According to ωB97M-V//ωB97X-D3(BJ), the gas-phase dissociative ionization e⁻ + SiI(OMe) → Si(OMe) + I⁺ + 2 e⁻ (remark: not checked against measurements) has a thermodynamic threshold energy at 0 K of 13.48 eV.
According to RPBE + defect scattering theory, a Ti self-interstitial in TiSi (titanium monosilicide) in Pnma, #62 (with one silicon atom dislodged from its original site) (remark: not checked against measurements; only the initial slope, as a whole at.% may add far less; less reliable, as a host atom has left its site; it's magnetic in only some functionals) has an isotropic average of the dilute-limit defect resistivity per at.% of 118 μΩ cm per at.%.